Relaxed structures from a DFT study of the etch step (*N)2SiF2 + CH3F(g) → (*N)SiF3 + *N(CH3) (CH3F breaking the Si-N back bond; once the site has reacted with 1 HF; the site also has a dative bond to *NH2) on β-Si3N4(0001) with 6.0 F and 6.0 NH per nm²

They can include metastable forms, forms that only their symmetry keeps from distorting, and reference structures, such as a clean host or a free molecule. Many lattices were held, and may come from another functional. Learned potentials proposed many of the starting structures, and made any amorphous part.

A slab (1 C, 11 F, 31 H, 60 N and 45 Si atoms), relaxed in r2SCAN+rVV10 with the first 60 atoms held:
148
Lattice="13.1581 0 0 -6.5791 11.3953 0 0 0 25" pbc="T T F"
H 10.907 0.976 6
H 6.859 1.361 6
H 1.971 1.461 6
H 4.328 4.775 6
H 0.28 5.159 6
H 8.55 5.26 6
H -2.251 8.573 6
H 6.859 8.958 6
H 1.971 9.058 6
H 4.546 1.866 6.36
H -0.657 2.727 6.36
H 9.269 3.005 6.359
H -2.033 5.664 6.36
H 5.922 6.525 6.36
H 2.689 6.803 6.359
H 4.546 9.463 6.36
H -0.657 10.323 6.36
H -3.89 10.602 6.359
N 8.772 0 7.197
Si 10.487 0.212 7.197
Si 7.731 1.379 7.197
Si 1.52 2.207 7.197
N -0.203 2.392 7.197
N 4.609 2.426 7.197
N 8.752 2.779 7.197
N 2.193 3.798 7.197
Si 3.908 4.011 7.197
Si 1.152 5.177 7.197
Si 8.099 6.006 7.197
N -1.97 6.225 7.197
N 6.376 6.191 7.197
N 2.173 6.577 7.197
N -4.386 7.597 7.197
Si -2.672 7.809 7.197
Si 7.731 8.975 7.197
Si 1.52 9.804 7.197
N -0.203 9.989 7.197
N 4.609 10.023 7.197
N -4.406 10.375 7.197
N 4.386 0 8.649
N 10.985 1.02 8.649
N 1.97 1.372 8.649
N 6.783 1.406 8.649
Si 5.059 1.591 8.649
Si -1.152 2.42 8.649
Si 9.251 3.586 8.649
N -2.193 3.799 8.649
N 4.406 4.818 8.649
N 0.203 5.205 8.649
N 8.549 5.171 8.649
Si -1.52 5.389 8.649
Si 5.427 6.218 8.649
Si 2.672 7.384 8.649
N 4.386 7.597 8.649
N -2.173 8.617 8.649
N 1.97 8.969 8.649
N 6.782 9.003 8.649
Si 5.059 9.188 8.649
Si -1.152 10.017 8.649
Si -3.908 11.183 8.649
N 8.772 0 10.098
Si 10.484 0.218 10.1
Si 7.737 1.382 10.087
Si 1.491 2.189 10.127
N 4.61 2.409 10.108
N -0.241 2.451 10.132
N 8.731 2.794 10.09
Si 3.907 3.998 10.102
Si 1.159 5.166 10.106
Si 8.076 5.997 10.093
N -1.932 6.242 10.087
N 6.351 6.18 10.104
N 2.18 6.579 10.094
N 8.781 7.567 10.109
Si -2.665 7.805 10.086
Si 7.759 8.949 10.081
Si 1.518 9.808 10.087
N -0.205 9.977 10.095
N 4.641 10.029 10.11
N -4.325 10.299 10.071
N 2.197 3.77 10.171
H -0.015 0.091 11
N 1.807 1.15 11.476
N 10.885 1.089 11.545
N 6.804 1.381 11.536
Si 9.2 3.615 11.546
N 10.889 3.884 11.538
N 8.511 5.185 11.541
Si -1.499 5.419 11.543
Si 2.675 7.403 11.548
N -2.178 8.607 11.533
N 6.828 8.942 11.545
N 2.006 8.997 11.526
Si -3.811 11.11 11.538
N 4.445 0 11.646
Si 5.094 1.598 11.569
Si -1.254 2.512 11.588
N 4.353 4.826 11.554
N 0.223 5.167 11.559
Si 5.412 6.206 11.573
Si 5.102 9.179 11.565
Si -1.128 9.981 11.564
N 4.394 7.602 11.652
C 0.52 0.531 11.836
H -0.085 1.229 12.36
H -5.942 11.194 12.616
N 4.589 2.493 12.934
N 8.702 2.741 12.937
N 6.429 6.186 12.949
N -1.958 6.289 12.934
N 2.14 6.543 12.911
N -0.127 9.925 12.948
N 4.632 10.115 12.916
N -4.239 10.172 12.917
Si 10.444 0.232 12.974
Si 7.735 1.353 12.98
Si 3.911 4.043 13.022
Si 1.136 5.183 13.027
Si 8.105 5.985 12.996
Si -2.677 7.812 12.98
Si 7.797 8.892 12.974
Si 1.558 9.8 12.98
N 2.183 11.387 13.132
N -0.589 2.837 13.181
N 8.798 7.533 13.163
N 2.224 3.9 13.455
H -1.225 3.444 13.686
H 4.682 1.989 13.809
H -0.391 2.07 13.808
H 9.078 3.084 13.813
H -1.876 5.792 13.812
H 5.951 6.398 13.817
H 2.616 6.802 13.769
H 4.734 9.637 13.805
H -0.596 10.163 13.815
H -3.703 10.374 13.752
F 6.768 1.341 14.25
F 2.072 8.984 14.249
F 6.832 8.991 14.243
F 10.931 0.969 14.302
F 4.511 4.869 14.253
F 8.579 5.142 14.266
F 0.183 5.368 14.291
F -2.198 8.626 14.27
F 1.585 1.311 14.35
Si 1.94 2.809 14.715
F 3.285 2.652 15.54
F 0.835 3.251 15.741

A slab (1 C, 11 F, 31 H, 60 N and 45 Si atoms), relaxed in r2SCAN+rVV10 with the first 60 atoms held:
148
Lattice="13.1581 0 0 -6.5791 11.3953 0 0 0 25" pbc="T T F"
H 10.907 0.976 6
H 6.859 1.361 6
H 1.971 1.461 6
H 4.328 4.775 6
H 0.28 5.159 6
H 8.55 5.26 6
H -2.251 8.573 6
H 6.859 8.958 6
H 1.971 9.058 6
H 4.546 1.866 6.36
H -0.657 2.727 6.36
H 9.269 3.005 6.359
H -2.033 5.664 6.36
H 5.922 6.525 6.36
H 2.689 6.803 6.359
H 4.546 9.463 6.36
H -0.657 10.323 6.36
H -3.89 10.602 6.359
N 8.772 0 7.197
Si 10.487 0.212 7.197
Si 7.731 1.379 7.197
Si 1.52 2.207 7.197
N -0.203 2.392 7.197
N 4.609 2.426 7.197
N 8.752 2.779 7.197
N 2.193 3.798 7.197
Si 3.908 4.011 7.197
Si 1.152 5.177 7.197
Si 8.099 6.006 7.197
N -1.97 6.225 7.197
N 6.376 6.191 7.197
N 2.173 6.577 7.197
N -4.386 7.597 7.197
Si -2.672 7.809 7.197
Si 7.731 8.975 7.197
Si 1.52 9.804 7.197
N -0.203 9.989 7.197
N 4.609 10.023 7.197
N -4.406 10.375 7.197
N 4.386 0 8.649
N 10.985 1.02 8.649
N 1.97 1.372 8.649
N 6.783 1.406 8.649
Si 5.059 1.591 8.649
Si -1.152 2.42 8.649
Si 9.251 3.586 8.649
N -2.193 3.799 8.649
N 4.406 4.818 8.649
N 0.203 5.205 8.649
N 8.549 5.171 8.649
Si -1.52 5.389 8.649
Si 5.427 6.218 8.649
Si 2.672 7.384 8.649
N 4.386 7.597 8.649
N -2.173 8.617 8.649
N 1.97 8.969 8.649
N 6.782 9.003 8.649
Si 5.059 9.188 8.649
Si -1.152 10.017 8.649
Si -3.908 11.183 8.649
N 8.773 0.003 10.091
Si 10.484 0.219 10.095
Si 7.739 1.385 10.086
Si 1.486 2.18 10.139
N -0.241 2.442 10.12
N 4.611 2.408 10.102
N 8.729 2.8 10.092
Si 3.906 3.995 10.106
Si 1.162 5.17 10.104
Si 8.075 5.999 10.093
N -1.934 6.238 10.09
N 6.348 6.18 10.107
N 2.185 6.58 10.095
N 8.782 7.569 10.107
Si -2.663 7.802 10.087
Si 7.757 8.947 10.081
Si 1.52 9.813 10.084
N -0.204 9.972 10.094
N 4.65 10.033 10.112
N -4.341 10.313 10.077
N 2.195 3.769 10.181
N 10.878 1.106 11.529
N 1.828 1.183 11.516
N 6.804 1.381 11.532
N 8.51 5.193 11.544
N -2.175 8.602 11.537
N 6.824 8.922 11.548
N 2.016 9.01 11.522
Si -3.813 11.119 11.541
Si 5.093 1.586 11.558
Si -1.248 2.529 11.57
Si 9.195 3.62 11.551
N 10.884 3.888 11.563
N 4.356 4.819 11.566
N 0.227 5.188 11.551
Si -1.495 5.418 11.55
Si 5.409 6.207 11.579
Si 2.663 7.409 11.552
Si 5.094 9.179 11.57
Si -1.122 9.974 11.564
N -2.131 11.382 11.641
H -0.282 0.915 11.663
N 4.385 7.602 11.663
H -6.072 10.915 11.738
C 0.625 0.542 12.074
N 4.559 2.459 12.912
N 8.688 2.75 12.939
N -1.948 6.287 12.946
N 2.094 6.573 12.917
N -0.117 9.927 12.946
N 4.649 10.14 12.914
N -4.254 10.199 12.932
Si 10.454 0.258 12.97
Si 7.728 1.357 12.981
Si 3.925 4.016 13.027
Si 1.13 5.179 13.025
Si 8.102 5.995 12.999
N 6.427 6.194 12.954
Si -2.671 7.806 12.984
Si 7.797 8.902 12.983
Si 1.57 9.811 12.978
N 8.771 0.005 13.129
N -0.469 2.832 13.061
H 0.596 0.529 13.162
N -4.356 7.544 13.168
H 0.089 2.155 13.544
N 2.257 3.959 13.552
H -1.098 3.248 13.736
H -3.611 10.275 13.711
H 4.47 1.896 13.75
H 9.072 3.086 13.815
H -1.934 5.753 13.807
H 5.951 6.412 13.822
H 2.591 6.811 13.77
H 4.766 9.674 13.808
H -0.582 10.179 13.811
F 6.761 1.334 14.246
F 2.092 9 14.246
F 6.823 8.984 14.246
F 10.946 1.025 14.275
F 4.586 4.779 14.277
F 8.583 5.154 14.267
F 0.178 5.294 14.311
F -2.199 8.641 14.264
Si 2.105 3.441 15.16
F 3.266 2.412 15.482
F 0.774 2.668 15.499
F 2.225 4.599 16.217
